Simulation summary

Formula & Symmetry & System & Method & Computed band gap [eV] \\
\hline
LaAuSe$_{2}$ & Pnnm & -1.5% biaxial strain in the (010) plane & MN15 & 3.55 \\